Calculated properties

## one Au atom on free-standing monolayer 1H-MoS2 with O in place of both S atoms of one column, where it lands
r²SCAN+rVV10 results
atoms-in-molecules (AIM) charge on Au: 0.04 e
Hirshfeld spin moment of Au: 0.57 μ_B
net spin moment: 1 μ_B
shortest Au–S distance d_min: 2.55 angstrom